Simulation summary

| crystal | space group | system | theory | remark | result |
|---|---|---|---|---|---|
| monoclinic hafnium oxide | - | S replacing O (SO), at the O site with 3 Hf neighbors (average distance 2.08 Å), spin moment 1 μB in the +5 charge state and 0 μB in the +4 charge state | r²SCAN | it has rearranged away from the named sites; one charge is never the lowest (negative U); the same atoms are lower as another defect; an unsure charge correction; one charge would lose its carrier to a band; from an extrapolated curve; such values missed their lab check | relaxation energy (charge +5, from the geometry of charge +4) 1.08 eV; Huang Rhys factor (charge +5, from the geometry of charge +4) 30 |
| hydroxylated anatase TiO2(001) carrying 4.7 singly coordinated OH per nm² | - | etch step *Ti + *OH + HBr(g) → *Ti-Br + H2O(g) (HBr turning OH into H2O), periodic surface cell, 1.28 nm² in area | r2SCAN+rVV10 | not checked against measurements | adsorption energy before reaction (negative if bound) -0.44 eV; reaction energy (from the separated reactants to the separated products) 1.06 eV; reaction energy (from the separated reactants to the adsorbed products, before desorption) -0.73 eV |
| clean TiN(100) surface | - | reaction MoO2Cl2 → MoO2Cl* + Cl* at a full inhibitor layer of pivalic acid (bound by tBuCOOH → C5H9O2* + ½ H2; 3.9 per nm²), lateral cell area 1.78 nm², under 10 Pa of gas | transition-state theory on rev-vdW-DF2//r2SCAN+rVV10 | not checked against measurements; its electronic state is in doubt; the adsorbed precursor is ionized, so this holds only at about one per cell; the reference layer relaxed to a lower form; with estimated vibrations | Arrhenius activation energy of the reaction from the adsorbed state (400 °C) 2.11 eV; log10 of the rate constant of the reaction from the adsorbed state in s⁻¹ (400 °C) -5.2; log10 of the forward rate per site in s⁻¹, ignoring the reverse reaction (400 °C) -14.6 |
| step in which adsorbed Ir(CH2CHCH2)(CO)3 and adsorbed O react to give adsorbed Ir(CH2CCH2)(CO)3 and adsorbed OH on Ir(111) | - | - | rev-vdW-DF2 | this method missed its lab check; a bond is so stretched that an adsorbate may be little more than its pieces; a ligand is bound by another atom than usual; the barrier may be far too high, as the path may not begin at the reactant's lowest pose | activation barrier from the separately adsorbed reactants 1.49 eV |
| gaseous Rh(acac)(CO)⁺ | - | cation of: (acetylacetonato)(carbonyl)rhodium | ωB97M-V//ωB97X-D3(BJ) | - | ground-state spin multiplicity 2 |
| slab model of the orthorhombic Pca21 Hf0.5Zr0.5O2 (011) surface (free-standing, 8 cation layers) | - | [001] polar axis, layer-by-layer Hf/Zr ordering, in-plane lattice vectors relaxed, as-cut reference areas, adsorbate-free, faces assigned by as-cut polarity | one-shot HSE06 on r2SCAN+rVV10 orbitals and geometries | not checked against measurements; the film left that phase as it relaxed, and what it became depends on the search; the k-mesh can miss a band edge | ionisation energy (polarization's positive face) 7.61 eV; ionisation energy (polarization's negative face) 7.61 eV; electron affinity (polarization's positive face) 1.98 eV; electron affinity (polarization's negative face) 1.98 eV; theoretical band gap (counting any surface states) 5.63 eV |
| isolated V⁰–I⁰ atom pair | - | collision treated classically, repulsive wall only, lowest state found, as a function of relative translational energy | scalar-relativistic Hartree-Fock | not checked against measurements | momentum-transfer cross section (at 100 eV) 4.89 Å²; momentum-transfer cross section (at 300 eV) 2.96 Å²; momentum-transfer cross section (at 1000 eV) 1.50 Å²; momentum-transfer cross section (at 3000 eV) 0.771 Å² |
| amorphous InGaZnO4 with a low mass density of 5.53 g cm⁻³ | - | O atom (bonded to 2 In, 1 Ga and 1 Zn; 2.57 Å from the defect) at an O vacancy holding one H (charge +1; as H on metal; the missing O was bonded to 2 In, 1 Ga and 1 Zn; nearest metals Ga at 1.8 Å, In at 2.2 Å, In at 2.6 Å, Zn at 3.6 Å and Zn at 3.7 Å) | r²SCAN | such values missed their lab check; a learned potential made the glass; includes a lasting rearrangement of the glass | quadrupole coupling C_Q of ¹⁷O 3.42 MHz; field-gradient asymmetry η 0.38 |
| the aqueous cleavage of the Si-Si bond of SiH(GeH3)2-SiH3 (a cluster model of SiGe) by HF2⁻ | - | 3 further explicit waters, etchant at 1 mol/L, associative path | LC-ωPBE-D3(BJ)/SMD//B3LYP-D4 | this method missed its lab check; no saddle was found, so a constrained structure stands in for it | Gibbs energy of the second transition state relative to the separated reactants (Si-Si breaks, 25 °C) 136.5 kJ/mol |
| isolated P⁰–Ir⁰ atom pair | - | μ < 0 if Ir is δ−, lowest-energy electronic solution found | scalar-relativistic r2SCAN | - | dipole moment (0.25 Å apart) -3.28 D; dipole moment (0.3 Å apart) -4.17 D; dipole moment (0.35 Å apart) -3.25 D; dipole moment (0.4 Å apart) -3.02 D; dipole moment (0.45 Å apart) -2.37 D; dipole moment (0.5 Å apart) -1.86 D |
| bare Mo(110) | - | S atom (bonded to H and C, and to 2 Mo of the surface) of intact adsorbed BuSH, coverage 0.89 per nm² | r2SCAN on r2SCAN+rVV10 geometries | at best metastable, as a reacted form is lower | Bader charge of S (ground state) -0.21 e; Bader charge of S (with the core hole, counting its charge) -0.39 e; adsorbate's gain of Bader electrons with the core hole (which overstates the charge transfer) 0.76 |
| 4H-SiC | P63mc | Cl on C's site, 4H polytype, charge 0, spin 1/2, on the hexagonal site of C, about Cs symmetry, nucleus: Si with 3 C at 1.83 Å, 1 Cl at 2.51 Å and 3 Si at 2.63 to 2.64 Å, with the most spin | DD-PBE0 on HSE06 geometries | - | net spin on the atom (in its Voronoi cell) 0.321 electrons |
| (2×2)-O/Ru(0001) (0.25 ML, hcp hollow) | - | surface O atom (bonded to 3 Ru, and to Zr of the adsorbate; 0.2 Å above the adsorbate-free surface's top heavy atom) beside intact adsorbed ZrCl4, surface coverage 0.99 nm⁻² | r2SCAN+rVV10 | - | shortest bond length O-Ru 2.12 Å; longest bond length O-Ru 2.14 Å; bond length O-Zr (to the adsorbate) 2.02 Å |
| P-for-Al substitution at the (112)[1-10] symmetric tilt grain boundary in the θ phase CuAl2 | - | substitutional at an Al site 1.9 Å from the GB plane, one solute per 0.83 nm² | r²SCAN | not checked against measurements | segregation energy from a substitutional site in bulk CuAl2 (negative if bound) -0.08 eV |
| boron nitride | F-43m | Mn substituting for B at the (111) coherent twin boundary, rotational twin, defect charge q = -1 | PBEsol on r2SCAN geometries | not checked against measurements | segregation energy (on the site nearest the fault plane, negative if bound, from the side of the polar fault on which the guest's energy is lower) -0.075 eV; segregation energy (on the lowest site near the fault, negative if bound, from the side of the polar fault on which the guest's energy is lower) -0.087 eV |
| gaseous OsO3 | - | name: osmium trioxide | ωB97M-V//ωB97X-D3(BJ) | - | change in the cation's energy on relaxing from the neutral's geometry -0.18 eV; change in the anion's energy on relaxing from the neutral's geometry -0.31 eV |
| H-terminated Si(111) (one H per surface Si atom) | - | etch step (*Si)3SiBr + HBr(g) → (*Si)2SiBr2 + *SiH (HBr breaking the Si-Si back bond), simulation box with 1.15 nm² in-plane area | rev-vdW-DF2//r2SCAN+rVV10 | not checked against measurements | adsorption energy before reaction (negative if bound) -0.21 eV |
| F⁻ formation from gaseous SnF2Cl2 by electron-induced ion-pair dissociation, leaving SnFCl2⁺ | - | - | PBE0-D3(BJ)//ωB97X-D3(BJ) | not checked against measurements | thermochemical threshold energy at 0 K 10.27 eV |
| SnO2:Hf (P42/mnm, 4.17% of the Sn sublattice, [Hf] = 1.1×10²¹ cm⁻³) | - | non-SOC calculation, ordered array of neutral impurities, host at its undoped r2SCAN lattice constants | LAK on r2SCAN geometries | not checked against measurements | dopant scattering potential for electrons (rms matrix element times cell volume, between states 0.65 Å⁻¹ apart and 1.50 eV from the band edge) 62 eV Å³ |
| polar orthorhombic ZrO2 (space group 29) with a cation-site Ti fraction of 6.25% | - | (001) film, biaxial strain ε = +3%, one quasi-random cation arrangement in a Zr30Ti2O64 cell | r2SCAN+rVV10 | - | volume per cation site 35.17 Å³; mean polar displacement of the anions from their fluorite sites 0.210 Å; mean in-plane stress (positive if tensile) 9.3 GPa |
| wurtzite AlN doped with 16.7% B on the cation sites | - | (0001) film, biaxial strain ε = +3%, one quasi-random cation arrangement in an Al40B8N48 cell | r2SCAN+rVV10 | the same calculation in HSE06 missed its lab check | theoretical band gap (counting any defect levels) 3.83 eV |
| amorphous oxide with a metal composition of In:Ga:Zn = 1:3:2 | - | O atom (bonded to 1 In and 2 Ga; 2.78 Å from the defect) at interstitial H (charge -1; as H on metal; nearest metals Zn at 1.9 Å, In at 1.9 Å, Ga at 2.6 Å, In at 2.8 Å and Zn at 2.8 Å) | HSE06 on r2SCAN geometries | such values missed their lab check; a learned potential made the glass; usually not the lowest form at this charge; includes a lasting rearrangement of the glass | quadrupole coupling C_Q of ¹⁷O -4.18 MHz |
| solid Er(C11H20NO2)3 (C11H20NO2 has SMILES COCCN=C(C)C=C([O-])C(C)(C)C) | - | P-1 molecular crystal with 2 formula units in the primitive unit cell | rev-vdW-DF2 | - | mean Er-O bond length 2.261 Å; mean Er-N bond length 2.453 Å; shortest intermolecular C-H contact 2.71 Å; shortest intermolecular H-H contact 2.22 Å; shortest intermolecular O-H contact 2.59 Å |
| wurtzite ZnO co-doped with Li (8.33% of cation sites) and In (8.33% of cation sites) | - | zero stress, single Zn40Li4In4O48 SQS, monodomain state | r2SCAN+rVV10 | not checked against measurements | elastic constant C11 188 GPa; elastic constant C12 118 GPa; elastic constant C13 100 GPa; elastic constant C33 168 GPa; elastic constant C44 35 GPa |